First-principles data

At the r2SCAN+rVV10 level, the band of the antisymmetric Al-N stretch of NH bonded to three Al (one mode per cell) at the reacting site after the step N-H* + HfCl4 → N-HfCl3* + HCl on AlN(10-10), with one NH2 on each top Al and one H on each top N (0.9 nm² cell) (remark: noisy force constants; the product may have lower forms) shows an axial component of the bond's Cartesian interatomic force constant of 9.8 eV/Å².
At the r2SCAN+rVV10 level, the band of the Al-O stretch of O bonded to Al, Ga and In (mixed with the Ga-O stretch of O bonded to Al, Ga and In; the higher in wavenumber of 2 such; one mode per cell) at the reacting site after the step O-H* + O-AlMe2* → (O)2AlMe* + CH4 (earlier: AlMe3 monomer binds at O-H and loses Me as CH4) on amorphous InGaZnO4 surface carrying 6.9 × 10¹⁴ OH/cm² (computational cell 1.2 nm² in area) (remark: one small patch, and a learned potential made the glass; noisy force constants; the product may have lower forms) shows an axial component of the bond's Cartesian interatomic force constant of 11.7 eV/Å² and a proportion of the band due to the named motion of 50 %.
According to r2SCAN+rVV10, the band of the antisymmetric C-H stretch of CH2 bonded to C and Zn (mixed with the antisymmetric C-H stretch of CH3 bonded to C; one mode per cell) at the reacting site after the step ZnEt2 → ZnEt* + Et* on bare Ir(111) (1.0 nm² cell) (remark: noisy force constants; the product may have lower forms) has an axial component of the bond's Cartesian interatomic force constant of 29.6 eV/Å² and a proportion of the band due to the named motion of 75 %.